a (113)-oriented tetragonal titanium iron cobalt silicide TiFeCo$_{4}$Si$_{2}$ surface in P4/mmm was studied in r2SCAN, where its surface energy γ equals 2.6 J m-2. a (123)-oriented tetragonal copper aluminum tin selenide CuAlSnSe$_{4}$ surface in I$\bar{4}$ was studied in r2SCAN (remark: may be polar), where its surface energy γ equals 0.5 J m-2. a (110)-oriented orthorhombic bismuth niobium oxide BiNbO$_{4}$ surface in Cmc2$_{1}$ was studied in r2SCAN, where its surface energy γ equals 0.8 J m-2. Within r2SCAN, a (111)-oriented tetragonal AgCu$_{2}$AsS$_{4}$ surface in I$\bar{4}$2m (remark: may be polar) is found to have a surface energy γ of 0.4 J m-2. a (012)-oriented orthorhombic intermetallic MgPtIn surface in Pnma was studied in r2SCAN+rVV10, where its surface energy γ equals 1.3 J m-2. Within r2SCAN+rVV10, the (101) surface of BiIn2S4 in Imma is found to have a surface energy γ of 0.3 J m-2. Within r2SCAN, a (111)-oriented cubic intermetallic FePd$_{7}$ surface in Fm$\bar{3}$m is found to have a surface energy γ of 1.6 J m-2. Within r2SCAN+rVV10, a (11$\bar{2}$2)-oriented hexagonal intermetallic Hf$_{5}$AgSn$_{3}$ surface in P6$_{3}$/mcm is found to have a surface energy γ of 1.8 J m-2.